Simulation summary

r2SCAN meta-GGA predicts that a potassium-on-tantalum substitution (K<sub>Ta</sub>) in orthorhombic Ta<sub>3</sub>N<sub>5</sub> (site 8f (6 × N, mean bond length 2.09 Å)) has a d<sub>NN</sub>(K–N) at q = +4 of 2.53 Å, a K displacement from the ideal lattice site, charge state +4 of 1.65 Å, a d<sub>NN</sub>(K–N) at q = +3 of 2.43 Å, a K displacement from the ideal lattice site, charge state +3 of 2.20 Å, a d<sub>NN</sub>(K–N) at q = +2 of 2.43 Å and a K displacement from the ideal lattice site, charge state +2 of 2.16 Å.
HSE06 hybrid DFT gives a potassium-on-aluminum substitution (K<sub>Al</sub>) in Al<sub>3</sub>YN<sub>4</sub> in No. 8 (atomically ordered alloy, substitution at the 2a Wyckoff site, 4 neighbouring N atoms, average site–N distance 1.95 Å) (remark: this charge state isn't settled) a d<sub>NN</sub>(K–N) at q = +4 of 2.53 Å, a K displacement from the ideal lattice site, charge state +4 of 1.79 Å, a d<sub>NN</sub>(K–N) at q = +3 of 2.46 Å, a K displacement from the ideal lattice site, charge state +3 of 1.77 Å, a d<sub>NN</sub>(K–N) at q = -2 of 2.47 Å and a K displacement from the ideal lattice site, charge state -2 of 0.08 Å.